Calculated properties

* cubic HfW2O8: HSE06 ΔEf -2.5 eV atom⁻¹
* Li2CaGeO4 in I-42m, (100) surface plane: r2SCAN surface energy γ 1.1 J/m^2
* Co5Ni3Al18 in Cm: r2SCAN ΔEf -0.5 eV atom⁻¹
* Cs2Cu2ZrSe4 in C222: a photodiode's simulation (drift-diffusion, with HSE06's gap and carriers and r2SCAN+rVV10's spectrum) bandwidth × quantum efficiency 0.00 GHz
* Zn3Te2Se in Cc: r2SCAN κL along the highest-κ direction at room temperature (r2SCAN, BTE) 10.70 W m⁻¹ K⁻¹
* CaAg2S2 in I4_1/amd: r2SCAN+rVV10 shear modulus μ 22 GPa, Young's modulus E 57 GPa
* Ag2GaBSe4 in I-4: AMSET without the carriers' screening of phonons (r2SCAN's bands fitted to HSE06's, with spin-orbit coupling) Seebeck coefficient calculated with AMSET at 600 K and an electron concentration of 10¹⁹ cm⁻³ -161 μV K⁻¹, electron POP scattering rate at 600 K (undoped crystal) 57.6 per ps, relative contribution of polar optical phonons to electron scattering in the pure crystal at 600 K 88 %, electron conductivity σn at 600 K (10¹⁹ electrons/cm³, AMSET) 200 S/cm
* BiRuO5 in P1: r2SCAN+rVV10 magnetization M 0.0 μB/atom